Computed values

r2SCAN+rVV10//rev-vdW-DF2 run on surface reaction AlCl3(ads) → AlCl2(ads) + Cl(ads) on Al/Ir-terminated IrAl(110) initially covered with PF3 at 2.9 per nm², slab cell with a surface area of 1.02 nm² (remark: the same calculation in rev-vdW-DF2 missed its lab check on clean surfaces' barriers; the clean surface's value is doubtful) finished: energy of the transition state less that on the clean surface, both relative to the gas = 0.10 eV